According to TM, TiSnPt2Se8 in P-1 has a DOS within ~0.4 eV of EF of 0.250 states/eV per atom.

At the HISS level, a Sr atom occupying a Cd lattice site (SrCd) in stannite Cu₂CdSnTe₄ (1/4 substitution) shows a theoretical max. energy gap near EF of 1.180 eV and a theoretical energy gap between occupied and unoccupied states of 1.180 eV.

At the PBEsol level, a Pb atom occupying a Pt lattice site (PbPt) in Pt₂Si in #139 (1/16 substitution) shows a substitution energy E_sub of 4.0 eV.

At the HSE06 level, the (11-20) facet of LaYCu₂O₄ in #164 (d_slab = 7.3 Å) shows an electron affinity χ of 1.3 eV.

At the HSE06+D3(BJ) level, a 2D sheet of MgV₂Cl₆ in #12 (1-layer-thick film) (remark: not the ground state) shows a theoretical bandgap energy of 4.2 eV.

According to HSE06, the (100) surface of IrRhNi2 in I-4m2 (5.4 Å film) has a work function Φ of 5.2 eV.

According to HSE06, an Al atom occupying a Mg lattice site (AlMg) (next to 6 Mg and 8 Zn) in Mg₅PtZn₄ in #123 (1/20 substitution) (remark: doubtful) has a DOS within ~0.4 eV of EF of 0.255 states/eV per atom.

According to PET-OMat-S (machine-learned potential), a K atom occupying a Ba lattice site (KBa) in BaMgAu₂Al₂ in #164 (1/9 substitution) has a substitution energy E_sub of 1.1 eV.